orthorhombic Fe4 Si1 Ta1 (#36) was studied in r2SCAN meta-GGA, where its formation energy equals -0.24 eV per atom.

Within r2SCAN meta-GGA, Ba2CuCoN2 (P42/mnm) is found to have a density of 6.11 g/cm³, an energy above competing phases of 87 meV/atom, a cohesive energy of 4.15 eV/atom and a states at Fermi level of 0.30 per eV per atom.

orthorhombic Ga1 In1 N2 (#33) was studied in r2SCAN meta-GGA, where its net magnetic moment equals 0.00 μB per atom.

Within r2SCAN meta-GGA, triclinic Ca1 Cd1 O3 Te1 V1 (#1) is found to have a density of 4.92 g/cm³, an energy above competing phases of 170 meV/atom and a cohesive energy of 4.81 eV/atom.

monoclinic Cu2 F6 Fe1 (#14) was studied in r2SCAN+U, where its density equals 4.70 g/cm³ and its energy above competing phases equals 20 meV/atom.

orthorhombic Al1 In1 Ni2 O5 (#63) was studied in r2SCAN+U, where its largest atomic moment equals 1.67 μB, its magnetisation equals 0.00 T and its lead of parallel spins over the best other order equals -8 meV per magnetic atom.

rhombohedral Er2 O36 Ru12 Sr3 (#166) was studied in r2SCAN meta-GGA, where its density equals 5.68 g/cm³ and its energy above competing phases equals 24 meV/atom.

Within r2SCAN meta-GGA, hexagonal Hg1 Sn2 (#191) (non-spin-polarized) is found to have a volume of 26.9 Å³ per atom.

Within r2SCAN meta-GGA, the (131) surface of MnV5N3 (Cm) is found to have a surface energy of 2.05 J/m².

monoclinic Sb4 V3 (#12) was studied in r2SCAN+rVV10, where its largest atomic moment equals 1.91 μB, its magnetisation equals 0.00 T, its size of the spin polarisation at Fermi level equals 0.00 % and its lead of parallel spins over the best other order equals -46.3 meV per magnetic atom.

Within r2SCAN meta-GGA, monoclinic B2 In1 Mo1 O6 (#15) is found to have a volume of 10.3 Å³ per atom.

Within r2SCAN meta-GGA, orthorhombic Al1 Si6 (#38) is found to have a volume of 19.5 Å³ per atom.

CoSiTe4 (P2/m) was studied in r2SCAN+rVV10, where its formation energy equals 0.05 eV per atom.

Within r2SCAN+rVV10, monoclinic Sb1 Ta1 Te6 V1 (#3) (remark: the magnetic order is undecided) is found to have a net magnetic moment of 0.17 μB per atom.

monoclinic Hf1 Ni1 Se4 (#3) (non-spin-polarized) was studied in r2SCAN+rVV10, where its density equals 7.24 g/cm³, its cohesive energy equals 4.62 eV/atom and its states at Fermi level equals 0.34 per eV per atom.

Within r2SCAN meta-GGA, trigonal B2 Co2 Mn1 (#164) is found to have a density of 6.70 g/cm³, an energy above competing phases of 311 meV/atom, a cohesive energy of 5.04 eV/atom and a states at Fermi level of 0.41 per eV per atom.